formula; symmetry; case; theory; Seebeck coefficient at 600 K (doping 1e+18 per cm³) [μV/K]; Seebeck coefficient at 600 K (doping 1e+19 per cm³) [μV/K]; Seebeck coefficient at 600 K (doping 1e+20 per cm³) [μV/K]; Seebeck coefficient at 600 K (doping 1e+21 per cm³) [μV/K]
Li6AsS5I; Cc; holes; HSE06 + SOC; 678; 480; 286; 110
β-TeO2; Pbca; holes; HSE06 + SOC; 596; 399; 209; 65